Compound	Space group	Case	Method	Remark	Result
low-density amorphous structure of InGaZnO4 at 5.24 grams per cubic centimetre	-	O atom (neighbours Ga at 1.85 Å (which has 4 O), Zn at 1.98 Å (4 O), Zn at 2.00 Å (4 O), Zn at 2.29 Å (4 O); 2.15 Å from the defect) at an O vacancy (charge +2; the missing O was bonded to 1 Ga and 2 Zn; nearest metals Zn at 1.9 Å, Zn at 2.0 Å, Ga at 2.2 Å, Zn at 3.3 Å and Ga at 3.5 Å), broadened by 1 eV, energy scale aligned to the experimental peak of ZnO	r2SCAN with a full core hole	such values missed their lab check; a learned potential made the glass	onset of the O K-edge absorption (where the cross-section reaches 0.25 Mb) 532.32 eV; centroid of the O K-edge absorption (over 528 to 548 eV) 538.53 eV; peak energy of the O K-edge absorption (1st of 2 peaks) 533.8 eV; peak energy of the O K-edge absorption (2nd of 2 peaks) 542.1 eV
α-phase Al2O3(0001) surface after hydroxylation, with an areal density of bridging OH of 15.3 nm⁻²	-	reaction O-H* + W(NtBu)2(NMe2)2 → O-W(NtBu)2(NMe2)* + HNMe2 (first ligand exchange), 1.37 nm² surface cell	rev-vdW-DF2//r2SCAN+rVV10	r2SCAN+rVV10 missed its lab check on barriers; a lower path may exist; other bonds change too	reverse barrier (from the adsorbed products) 0.46 eV
wurtzite Al0.83Sc0.17N with Y on 12.5% of the cation sites	-	stress-free, one quasi-random Al34Sc8Y6N48 cell, uniform polarization reversal through the layered hexagonal structure	r2SCAN+rVV10	-	volume per cation site (at the transition state) 22.45 Å³; c/a ratio (at the transition state) 1.272; calculated band gap (at the transition state) 2.13 eV
dissociation of adsorbed CH3N into CH3* and N* on Si-terminated C54 TiSi2(111)	-	-	rev-vdW-DF2	not checked against measurements	reaction energy (each species adsorbed separately) -0.39 eV
mono-Cl-terminated Si(111), one Cl per top-layer Si	-	etch step (*Si)2SiCl2 → the surface without it + SiCl2(g) (SiCl2 leaving; once the site has reacted with 1 HCl), 1.15 nm² surface cell	HSE06-D3(BJ)//r2SCAN+rVV10	not checked against measurements; includes the strain of a crowded layer	reaction energy (to the adsorbed products, before desorption) 1.87 eV
a 5-atom Al cluster on monolayer h-BN	-	unreacted with the surface	PBEsol	the same calculation in r2SCAN+rVV10 missed its lab check	energy of the heaped or upright form less the flat-lying form -0.03 eV
bare Ru(0001)	-	reaction Ru(dmbd)(CO)3 → C9H9O3Ru* + H* (by C-H scission; Ru(dmbd)(CO)3 = tricarbonyl(2,3-dimethylbutadiene)ruthenium) at a full inhibitor layer of (dimethylamino)trimethylsilane (bound by SiMe3(NMe2) → SiC5H14N* + ½ H2; 1.9 per nm²), 1.57 nm² cell	r2SCAN+rVV10	the inhibitors move aside, over an unknown barrier	reacting C-H distance at the transition state 1.60 Å; reacting H-Ru distance at the transition state 2.20 Å; reacting C-Ru distance at the transition state 2.52 Å
amorphous 1:1:2 indium-gallium-zinc oxide	-	O atom (neighbours Ga at 1.80 Å (which has 4 O), Ga at 1.84 Å (4 O), Zn at 2.07 Å (4 O)), sample 2, generated by quenching, no defect introduced	r2SCAN ΔSCF	not checked against measurements; a learned potential made the glass	core-level O 1s binding-energy shift (relative to its element's mean in the defect-free film) 0.47 eV
reaction of adsorbed EtCp with adsorbed O to form cyclo[C(CHCH3)CHCHCHCH]* and OH* on the Rh(211) surface	-	-	harmonic transition-state theory on optB88-vdW//rev-vdW-DF2	the same calculation in rev-vdW-DF2 missed its lab check on barriers	log10 of the forward rate constant in s⁻¹ (200 °C, per site at unit coverages) 1.8; log10 of the forward rate constant in s⁻¹ (300 °C, per site at unit coverages) 3.6; log10 of the forward rate constant in s⁻¹ (400 °C, per site at unit coverages) 5.0; log10 of the backward rate constant in s⁻¹ (300 °C, per site at unit coverages) -0.4
gas-phase dissociation HfF3(NMe2)⁻ → HfF2(NMe2)⁻ + F	-	-	ωB97M-V//ωB97X-D3(BJ)	not checked against measurements	dissociation energy at 0 K 6.23 eV
aqueous conversion of [Ti(HCO3)(OH)3(H2O)2] (octahedral, singlet, ligand bound by 1 O, protonated at O) to [Ti(CO3)(OH)2(H2O)2] (octahedral, singlet, ligand bound by 2 O)	-	balanced by liquid water; ligand, in any protonation state: carbonate	ωB97M-V/SMD//B3LYP-D4 with 12 explicit outer waters and a learned potential's vibrations	not checked against measurements; unsure by about 10 kJ/mol	standard Gibbs energy change at 25 °C 9.0 kJ/mol
HCl adsorbed on the bare (110) facet of W	-	coverage 0.88 × 10¹⁴ cm⁻², molecular state	r2SCAN+rVV10	at best metastable, as a reacted form is lower in r2SCAN+rVV10	net Bader charge on the adsorbate 0.00 e; work function change on adsorption -0.49 eV
bare Co(0001)	-	ordered monolayer of the phosphonic acid C8H19O3P (R-PO(OH)2 → RPO3* + H2, R = octyl), 3.17 molecules per nm², 1 per cell	r2SCAN+rVV10 on rev-vdW-DF2 geometries	not checked against measurements; uncertain by about 0.2 μB	change in the ferromagnetic slab's spin moment on coating 0.8 μB per molecule
β-Si3N4(0001) functionalized with NH2 at 6.0/nm² and NH at 6.0/nm²	-	band of the bend of NH bonded to two Si (the lower in wavenumber of 2 such; 2 modes per cell) at the reacting site before the step N-H* + MoCl5 → N-MoCl4* + HCl, cell area 1.5 nm²	r2SCAN+rVV10	such values missed their lab check in r2SCAN+rVV10	harmonic wavenumber (intensity-weighted mean) 778 cm-1
intermediate state in Ga-P bond cleavage by OH⁻(aq) in GaP represented by the cluster Ga(OH)2(H2O)-PH2	-	6 further explicit waters, etchant at 1 mol/L, hydrolysis; at this point: with the bond broken and no new group other than water on the metal	ωB97M-V/SMD//B3LYP-D4	-	intrinsic atomic orbital charge on the central Ga 1.36 e; intrinsic atomic orbital charge on the leaving P -0.65 e
pair of neutral Co and Xe atoms in vacuum	-	lowest-energy state found, with respect to the isolated atoms	scalar-relativistic LDA	not checked against measurements	interaction energy (0.7 Å apart) 674.6 eV; interaction energy (0.8 Å apart) 413.1 eV; interaction energy (0.9 Å apart) 252.3 eV; interaction energy (1 Å apart) 154.0 eV; interaction energy (1.1 Å apart) 96.10 eV; interaction energy (1.2 Å apart) 61.85 eV
baddeleyite-type hafnium oxide	-	Mg interstitial (Mg_i)	DD-RSH-CAM	the carriers may be the host's own; a lower state may be missing; a further charge may be stable; this method missed its lab check	highest stable charge 2 e; lowest stable charge 0.00 e
Cl substituting for Sc at the coincidence interface of Al3Sc(111) with Ti-terminated TiN(111)	-	one solute atom per 0.87 nm², matched at 1:4 surface cells, rotated by 0°, TiN strained by -3.4% and -3.4%	r2SCAN	not checked against measurements; an idealized interface, with no sites tried inside the TiN	segregation energy from a substitutional site in bulk Al3Sc (negative if bound) (most stable site) -2.08 eV
Hf0.5Zr0.5O2 in the orthorhombic Pbcn structure with 12.5% Sn substitution on the cation sublattice	-	fully relaxed, single Hf14Zr14Sn4O64 SQS	PBEsol	not checked against measurements	shortest edge of the pseudocubic cell 4.934 Å; middle edge of the pseudocubic cell 5.196 Å; longest edge of the pseudocubic cell 5.690 Å
H2O adsorbed on bare GaAs(110)	-	coverage 0.74 per nm², intact	RPA+rSE@PBEsol//r2SCAN+rVV10	this method missed its lab check	adsorption energy (negative if bound) -0.90 eV
nickel monoaluminide	#221	freestanding (111) thin film (t = 1.07 nm), 13 atomic layers, Al-terminated on both sides, ordered H adlayer of 7.1 atoms/nm² on the top surface, T = 300 K, transport along [1-21]	r2SCAN	not checked against measurements	ballistic conductance per width 10.2 G₀/nm; ballistic conductance per cross-sectional area 0.734 ×10¹⁵ S/m²; ratio to the bulk's ballistic conductance per area 0.702; ratio to the bulk's conductivity (at the same constant relaxation time) 0.516; ratio to the clean film's ballistic conductance (along the same crystal direction) 1.08
calcium palladium oxide CaPd3O4	#223	after r2SCAN structural relaxation	LAK + Boltzmann transport with a constant mean free path	the same calculation in r2SCAN missed its lab check; it has a gap, or nearly one, in some functional, so may be no metal	ordinary weak-field Hall coefficient at 295 K (negative if electron-like) 22.1 ×10⁻¹⁰ m³/C
amorphous SiO2 surface at a coverage of 4.1 OH per nm²	-	C atom (bonded to H, O and 2 C) of intact adsorbed AlMe2(OiPr), θ = 0.69 nm⁻²	HSE06 ΔSCF on r2SCAN+rVV10 geometries	its lab check passed, but had no case like this; one small patch, and a learned potential made the glass; the surface is metastable, as it has a lower form; at best metastable, as a reacted form is lower	core-level C 1s binding energy (from the vacuum level of the adsorbate-free surface, calibrated to one measured line) 292.84 eV
bare RuAl (110) substrate	-	C atom (in C14H17Ru; bonded to H and 2 C, and to Ru of the surface) of reacted Ru(EtCp)2 (split into C14H17Ru (on Al and Ru) and H (on Ru)), θ = 1.00 nm⁻²	r2SCAN+rVV10	other products may be lower	bond length C-H 1.09 Å; bond length C-C 1.47 Å; bond length C-Ru (to the surface) 2.12 Å; height above the adsorbate-free surface's top heavy atom 2.1 Å